First-principles data

DFT (r2SCAN) predicts that interstitial Rh in a bond-switching model of normal-density amorphous SiO2 (charge state +3, EF at midgap, averaged over the lowest-energy site of each cell) (remark: not checked against measurements; the glass is a bond-switching model) has a solution energy referenced to bulk Rh of 10.86 eV and a solution energy relative to an isolated Rh atom of 5.45 eV.